Computed values

Crystal; Space group; Theory; Frequency of the lowest Γ-point optical mode (negative values denote imaginary frequencies) [cm-1]
AlB2N2P; Imm2; PET-MAD-S 1.6 (machine-learned potential); 135.7
scandium orthoaluminate; R3̄, no. 148; MACE-MPA-0 (machine-learned potential); 220.7
MnNb; R3̄m, no. 166; DFT-PBE; 146.9
CuRhF₈; Imm2, no. 44; DFT (LDA); 28.01
PtPBr; P3m1, no. 156; PBE+D3(BJ); 108.2
Ni₃Co₂Fe₅; P2/m, no. 10; PET-OMat-S (machine-learned potential); 70.16
SnHfSr₂O₆; I4/m, no. 87; DFT-PBE; -76.38
VTiO₄; I4̄m2, no. 119; CHGNet 0.3.0 (machine-learned potential); 71.34
VTaH; Cm, no. 8; PET-OMat-S (machine-learned potential); 172.2
LaSi2TaO8; I-4m2; MACE-MPA-0 (machine-learned potential); 110.5
NbTi₂Zr₂N₅; C2/m, no. 12; MACE-MPA-0 (machine-learned potential); 99.17
IrCo6; C2/m; MACE-MPA-0 (machine-learned potential); 101.9
ordered ZnS₀.₈Te₀.₂; I4̄m2, no. 119; DFT (LDA); 43.22
Sn₂Si₃C₄Ge; R3m, no. 160; DFT-PBEsol; 67.79
MoTaN₂; P3̄m1, no. 164; SevenNet-0 (machine-learned potential); 80.75
Zn₄SSeTe₂; P3m1, no. 156; Stillinger-Weber (force field); 49.29
PdNiSi2; Pmn21; DFT-PBE; 102.8
GaCuSSe; P3m1, no. 156; PET-OMat-S (machine-learned potential); 51.68
TiZrHfN₃; Imm2, no. 44; PET-MAD-S 1.6 (machine-learned potential); 139.0
Si₅C₃Ge₂; C2, no. 5; DFT-PBEsol; 164.6
Nb2VSi6; C222; PET-OMat-S (machine-learned potential); 146.8
Ag5In3; P-3m1; PET-OMat-S (machine-learned potential); 12.90
NbTi₅N₆; C2/m, no. 12; PET-OMAD-S (machine-learned potential); 101.5
ordered NiGe₀.₅Si₀.₅; Pmc2₁, no. 26; PET-OMat-S (machine-learned potential); 121.0
GaB₂N₂As; Cm, no. 8; PET-MAD-S 1.6+D3(BJ) (machine-learned potential); 151.6
ZrHf₅; P6̄m2, no. 187; PET-MAD-S 1.6 (machine-learned potential); 37.80
ordered Zr₀.₅Ti₀.₅Si; Pmn2₁, no. 31; DFT-PBEsol; 159.9
SnTiS₄; Imma, no. 74; DFT (LDA); -140.6
CuNiCo; P3m1, no. 156; PET-OMat-S (machine-learned potential); 108.2
Ca3SSe2; P-6m2; PET-OMat-S (machine-learned potential); 71.49
NiCoMoSi₃; R3m, no. 160; PET-OMat-S (machine-learned potential); 119.5
AgPtMg₂; P4/mmm, no. 123; DFT-PBEsol; 89.36